DFT results

1. GaAlP2 (space group I-42d): r2SCAN (remark: without LO-TO splitting) highest phonon wavenumber at q = 0 (without LO–TO splitting) 445 1/cm
2. orthorhombic CrCa3N4 (space group Pnma), mobile holes (h⁺): r2SCAN with spin–orbit coupling thermoelectric power at 600 K and a carrier density of 1e+18 cm⁻³ 683 μV/K, thermoelectric power at 600 K and a carrier density of 1e+19 cm⁻³ 485 μV/K, thermoelectric power at 600 K and a carrier density of 1e+20 cm⁻³ 289 μV/K, thermoelectric power at 600 K and a carrier density of 1e+21 cm⁻³ 114 μV/K
3. tetragonal Nd2O2Te (space group I4/mmm): r2SCAN with spin–orbit coupling intrinsic carrier concentration at 900 K 4e+15 cm^-3
4. cubic ReTeS (space group F-43m): r2SCAN (remark: signs depend on the cell's orientation) piezoelectric stress coefficient e14 -0.07 C/m²
5. hexagonal Zn2CuCa2P3 (space group P6_3/mmc): r2SCAN phonon cutoff frequency 351 1/cm, highest Γ-point LO phonon wavenumber 336 1/cm, arithmetic mean of the phonon frequencies 198 1/cm, Debye temperature θ_D from the average phonon frequency 379 K, maximum phonon gap 0 1/cm, zero-point vibrational energy 36.7 meV/atom
6. tetragonal CuAgSr2Se2F2 (space group P-4m2), mobile holes (h⁺): HSE06 with spin–orbit coupling thermoelectric power at 600 K and a carrier density of 1e+18 cm⁻³ 648 μV/K, thermoelectric power at 600 K and a carrier density of 1e+19 cm⁻³ 450 μV/K, thermoelectric power at 600 K and a carrier density of 1e+20 cm⁻³ 260 μV/K, thermoelectric power at 600 K and a carrier density of 1e+21 cm⁻³ 107 μV/K
7. cubic Al16Pd7Zr6 (space group Fm-3m): r2SCAN T_c assuming an effective Coulomb repulsion μ* of 0.10 0.15 K, T_c assuming an effective Coulomb repulsion μ* of 0.16 0.00 K
8. monoclinic InBiSeS2 (space group P2_1/m), mobile holes (h⁺): HSE06 with spin–orbit coupling thermoelectric power at 600 K and a carrier density of 1e+18 cm⁻³ 748 μV/K, thermoelectric power at 600 K and a carrier density of 1e+19 cm⁻³ 550 μV/K, thermoelectric power at 600 K and a carrier density of 1e+20 cm⁻³ 352 μV/K, thermoelectric power at 600 K and a carrier density of 1e+21 cm⁻³ 156 μV/K
9. CuGaSiSe4 (space group I-4): r2SCAN total (electronic + ionic) dielectric constant 9.8
10. triclinic V2S3 (space group P-1), at 300 K: r2SCAN intragranular κ_lat along the a axis (grain size 100 nm) 0.82 W m⁻¹ K⁻¹, phonon thermal conductivity in the b direction inside one 100 nm grain 0.90 W m⁻¹ K⁻¹, c-axis lattice thermal conductivity of a single 100 nm grain 0.94 W m⁻¹ K⁻¹
11. C2H5LiS (space group P21/c), holes: HSE06 with spin–orbit coupling thermoelectric power at 900 K and a carrier density of 1e+18 cm⁻³ 793 μV/K, thermoelectric power at 900 K and a carrier density of 1e+19 cm⁻³ 595 μV/K, thermoelectric power at 900 K and a carrier density of 1e+20 cm⁻³ 396 μV/K, thermoelectric power at 900 K and a carrier density of 1e+21 cm⁻³ 192 μV/K
12. beta-BaP2O6: r2SCAN n_a 1.633, n (E ∥ b) 1.627, n (E ∥ c) 1.632 [lab value: BaP2O6 (amorphous): refractive index 1.5899 (at 546.1 nm), refractive index 1.5899 (at 546.06 nm, melt-quenched glass)]